{"formula": "Ni3PtGeSi3", "sg": "Pm", "xc": "revTPSS", "remark": "doubtful: it includes the strain energy of another functional's geometry", "formation energy referenced to the Pm phases of Pt₄GeSi₃ and Ni₄GeSi₃ [meV per atom]": -0.083}